Calculated properties

* Pt2NbGe (space group Pmma): DFT (r2SCAN) reflectance (450 nm) 53 %, reflectance (550 nm) 55 %, reflectance (633 nm) 61 %, reflectance (650 nm) 61 %